Simulation summary

r2SCAN gives the 11 non-hydroxyl O atoms (those within 4 Å of the defect) at interstitial H (charge -1; as a hydroxyl; nearest metals Ga at 2.3 Å, Zn at 2.5 Å, In at 2.6 Å, Ga at 3.1 Å and In at 3.1 Å) in amorphous 2:3:1 indium-gallium-zinc oxide (remark: not checked against measurements; a learned potential made the glass; metals trap two of the electrons, and in HSE06 such forms are almost never as stable as charge +1; includes a lasting rearrangement of the glass; without the cell's charged background, about 0.2 eV higher per unit of positive charge) a mean O 1s binding energy shift in the initial-state approximation, relative to the same atoms without the defect of -0.26 eV.
r2SCAN gives the 11 O atoms (those within 4 Å of the defect) at an O vacancy (charge +2; the missing O was bonded to 1 In and 2 Ga; nearest metals Ga at 2.1 Å, Ga at 2.4 Å, In at 2.5 Å, Ga at 3.6 Å and Ga at 3.6 Å) in amorphous indium gallium oxide with an atomic In:Ga ratio of 1:5 (remark: not checked against measurements; a learned potential made the glass; includes a lasting rearrangement of the glass; without the cell's charged background, about 0.2 eV higher per unit of positive charge) a mean O 1s binding energy shift in the initial-state approximation, relative to the same atoms without the defect of 0.17 eV.
r2SCAN predicts that the 12 O atoms (those within 4 Å of the defect) at an O vacancy (charge +2; the missing O was bonded to 4 Zn; nearest metals Zn at 1.9 Å, Zn at 2.1 Å, Zn at 2.4 Å, Zn at 2.9 Å and Zn at 2.9 Å) in amorphous indium zinc oxide with an atomic In:Zn ratio of 1:3 (remark: not checked against measurements; a learned potential made the glass; without the cell's charged background, about 0.2 eV higher per unit of positive charge) has a mean O 1s binding energy shift in the initial-state approximation, relative to the same atoms without the defect of 0.16 eV.
r2SCAN gives the 18 O atoms (those within 4 Å of the defect) at an O vacancy holding two H (charge 0; as two H on metals; the missing O was bonded to 2 In and 1 Ga; nearest metals In at 1.8 Å, Ga at 2.0 Å, In at 2.9 Å, Zn at 3.1 Å and In at 3.3 Å) in amorphous 3:1:1 indium-gallium-zinc oxide (remark: not checked against measurements; a learned potential made the glass; includes a lasting rearrangement of the glass) a mean O 1s binding energy shift in the initial-state approximation, relative to the same atoms without the defect of 0.07 eV.
r2SCAN predicts that the 10 non-hydroxyl O atoms (those within 4 Å of the defect) at interstitial H (charge +1; as a hydroxyl; nearest metals In at 2.6 Å, In at 2.7 Å, In at 2.7 Å, In at 3.0 Å and In at 3.1 Å) in amorphous 4:1:1 indium-gallium-zinc oxide (remark: not checked against measurements; a learned potential made the glass; without the cell's charged background, about 0.2 eV higher per unit of positive charge) has a mean O 1s binding energy shift in the initial-state approximation, relative to the same atoms without the defect of 0.16 eV.